First-principles data

With PET-OMat-S (machine-learned potential), we obtain for Ni$_{6}$SiGe$_{2}$ (space group P$\bar{6}$, hexagonal) an energy of formation of -0.4 eV/atom.